Computed values

monoclinic La$_{2}$OC$_{2}$N$_{4}$ (space group No. 15)
functional: DFT-r2SCAN
specific heat at constant volume at 298 K: 0.422 J/(g K)

orthorhombic KLiO (potassium lithium oxide) (space group No. 64)
functional: DFT-r2SCAN
specific heat at constant volume at 298 K: 0.977 J/(g K)

monoclinic SnGe$_{4}$O$_{9}$ (space group No. 5)
functional: DFT-r2SCAN
specific heat at constant volume at 298 K: 0.457 J/(g K)

monoclinic YCa$_{2}$SbO$_{6}$ (space group No. 7)
functional: DFT-r2SCAN
specific heat at constant volume at 298 K: 0.505 J/(g K)